Calculated properties

Within a collision-limit estimate on PBE0-D3(BJ), the gas-phase reaction ZnCpCl → ZnCp + Cl (remark: not checked against measurements) is found to have a log₁₀ of the upper-bound high-pressure-limit rate coefficient in s⁻¹ at 200 °C of -29.5, a log₁₀ of the upper-bound high-pressure-limit rate coefficient in s⁻¹ at 300 °C of -21.4 and a log₁₀ of the upper-bound high-pressure-limit rate coefficient in s⁻¹ at 400 °C of -15.7.
Within a collision-limit estimate on ωB97M(2)//PBE0-D3(BJ), the gas-phase reaction SnH3(OiPr) → SnH3 + OiPr (remark: not checked against measurements) is found to have a log₁₀ of the upper-bound high-pressure-limit rate coefficient in s⁻¹ at 200 °C of -18.6, a log₁₀ of the upper-bound high-pressure-limit rate coefficient in s⁻¹ at 300 °C of -12.1 and a log₁₀ of the upper-bound high-pressure-limit rate coefficient in s⁻¹ at 400 °C of -7.6.
the gas-phase reaction Ge(OMe)2 → Ge(OMe) + OMe was studied in a collision-limit estimate on PBE0-D3(BJ) (remark: not checked against measurements), where its log₁₀ of the upper-bound high-pressure-limit rate coefficient in s⁻¹ at 200 °C equals -21.9, its log₁₀ of the upper-bound high-pressure-limit rate coefficient in s⁻¹ at 300 °C equals -14.8 and its log₁₀ of the upper-bound high-pressure-limit rate coefficient in s⁻¹ at 400 °C equals -9.9.
the gas-phase reaction AlH2(NEt2) → AlH(NEt2) + H was studied in a collision-limit estimate on ωB97M-V//PBE0-D3(BJ) (remark: not checked against measurements), where its log₁₀ of the upper-bound high-pressure-limit rate coefficient in s⁻¹ at 200 °C equals -23.6, its log₁₀ of the upper-bound high-pressure-limit rate coefficient in s⁻¹ at 300 °C equals -16.5 and its log₁₀ of the upper-bound high-pressure-limit rate coefficient in s⁻¹ at 400 °C equals -11.5.
the gas-phase reaction Ti(NMe2)3 → Ti(NMe2)2 + NMe2 was studied in a collision-limit estimate on PBE0-D3(BJ) (remark: not checked against measurements), where its log₁₀ of the upper-bound high-pressure-limit rate coefficient in s⁻¹ at 200 °C equals -16.9, its log₁₀ of the upper-bound high-pressure-limit rate coefficient in s⁻¹ at 300 °C equals -10.6 and its log₁₀ of the upper-bound high-pressure-limit rate coefficient in s⁻¹ at 400 °C equals -6.1.
Within a collision-limit estimate on r2SCAN-D4//PBE0-D3(BJ), the gas-phase reaction B(allyl)Me2 → BMe2 + allyl (remark: not checked against measurements) is found to have a log₁₀ of the upper-bound high-pressure-limit rate coefficient in s⁻¹ at 200 °C of -16.9, a log₁₀ of the upper-bound high-pressure-limit rate coefficient in s⁻¹ at 300 °C of -10.6 and a log₁₀ of the upper-bound high-pressure-limit rate coefficient in s⁻¹ at 400 °C of -6.2.
the gas-phase reaction Hf(iPr)4 → Hf(iPr)3 + iPr was studied in a collision-limit estimate on ωB97M-V//PBE0-D3(BJ) (remark: not checked against measurements), where its log₁₀ of the upper-bound high-pressure-limit rate coefficient in s⁻¹ at 200 °C equals -13.8, its log₁₀ of the upper-bound high-pressure-limit rate coefficient in s⁻¹ at 300 °C equals -7.8 and its log₁₀ of the upper-bound high-pressure-limit rate coefficient in s⁻¹ at 400 °C equals -3.6.
the gas-phase reaction SiMe3(NMe2) → SiMe3 + NMe2 was studied in a collision-limit estimate on PBE0-D3(BJ) (remark: not checked against measurements), where its log₁₀ of the upper-bound high-pressure-limit rate coefficient in s⁻¹ at 200 °C equals -21.7, its log₁₀ of the upper-bound high-pressure-limit rate coefficient in s⁻¹ at 300 °C equals -14.5 and its log₁₀ of the upper-bound high-pressure-limit rate coefficient in s⁻¹ at 400 °C equals -9.5.